DFT results

| compound | symmetry | system | method | remark | ⁹¹Zr anisotropic hyperfine coupling constant b (A∥ = a + 2b) [MHz] |
|---|---|---|---|---|---|
| monoclinic ZrO2 | P21/c | C on O's site next to Ge on Zr's site, charge -1, spin 1/2, on the O site with 4 Zr at a mean 2.21 Å, about C1 symmetry, nucleus: Zr with 6 O at 2.02 to 2.34 Å and 1 C at 2.32 Å, 2.32 Å from the atom with the most spin | r2SCAN on HSE06 geometries | this charge is never the stable one; the isotropic part lacks core polarization; in a test radical the isotropic part was over 25% off the all-electron value | -4.02 |